Simulation summary

ordered Sc0.5Ga0.5N (space group R-3m, #166), -0.5% biaxial strain in the (0001) plane
functional: GGA-PBEsol
calculated bandgap energy: 1.39 eV

wurtzite boron phosphide
functional: GW (G₀W₀@PBE)
calculated bandgap energy: 1.65 eV
lab value: BP (phase not stated): band gap 2.1 eV (indirect, approximate)